DFT results

triclinic C16H11ITe (P1) by r²SCAN+D4 (remark: doubtful) -> orientationally averaged effective hole mass (harmonic average) 3.269 m_0